Simulation summary

formula  symmetry  case  functional  remark  result
tetragonal CoTa4Si  #97  neutral Ta vacancy, simulation box of 24 atoms  MGGAC  -  density of states N(E) averaged over approximately EF ± 0.4 eV 0.795 states/eV per atom
Rb2NaMnO4  P21/m  (010) surface, 5.9 Å film  HSEsol  -  EA 1.24 eV
hexagonal GaPt2Mg  #194  -  DFT (r2SCAN)  -  density of states N(E) averaged over approximately EF ± 0.2 eV 0.321 states/eV per atom
Co4Pd3Pt3Ni2  P1  -  SevenNet-l3i5 (machine-learned potential)  -  Debye temperature ΘD from the average sound velocity 314.5 K
tetragonal Ni3Mn  #139  (100) surface, t_film = 7.0 Å  DFT (LDA)  not the ground state  magnetization M 1.15 μB/atom
hexagonal PdS  #194  (11-20) surface, t_film = 10.8 Å  DFT (PBEsol)  -  surface energy per unit area 0.61 J/m2
RhVAs  -  (100) surface slab, thickness ~12 Å, Bi replacing the outermost As atoms  DFT (PBEsol)  -  density of states N(E) averaged over approximately EF ± 0.2 eV 0.705 states/eV per atom; spin polarization near the Fermi level 12.67 %; maximum site-projected spin moment 0.948 μ_B
PtIr  -  (001) surface slab, thickness ~8 Å, Co replacing the outermost Ir atoms  DFT (r2SCAN)  -  density of states N(E) averaged over approximately EF ± 0.2 eV 1.252 states/eV per atom; spin polarization near the Fermi level -13.57 %; maximum site-projected spin moment 2.221 μ_B
Na3NbS2Se2  Fmm2  P substituting for Se, 1 in 8  DFT (r2SCAN)  doubtful: it includes the strain energy of another functional's geometry  ΔE_sub 2.80 eV
monoclinic AgCr2S4  #12  (001) surface, t_film = 15.8 Å  DFT (PBEsol)  -  calculated bandgap 0.00 eV
trigonal SnTe2  #164  (11-20) surface, t_film = 10.7 Å  optPBE-vdW  -  surface energy per unit area 0.41 J/m2
orthorhombic Pd4BaB  #62  (001) surface, t_film = 11.9 Å  DFT (PBEsol)  -  calculated bandgap 0.00 eV
monoclinic Ga7InAsP7  #6  dopants on mutually distant sites  r²SCAN+D3(BJ)-ATM+SOC  doubtful: it includes the strain energy of another functional's geometry  E_int of the pair (< 0 for attraction) 0.095 eV
orthorhombic Mo2ZrHfSi2  #31  -  DFT (r2SCAN)  -  ρ 8.605 g/cm3; ⟨dNN⟩ 2.589 Å; lattice parameter a 3.503 Å; length of lattice vector b 6.960 Å; lattice parameter c 8.196 Å; average distance between Hf and its 9 nearest neighbours 2.886 Å
tetragonal CuIrMg4  #123  (101) surface, t_film = 9.1 Å  r²SCAN+SOC  doubtful: it includes the strain energy of another functional's geometry  surface energy per unit area 1.34 J/m2
L10 IrNb  -  Lu-for-Nb substitution, Lu doping level: 12.5%  DFT (r2SCAN)  -  density of states N(E) averaged over approximately EF ± 0.4 eV 0.718 states/eV per atom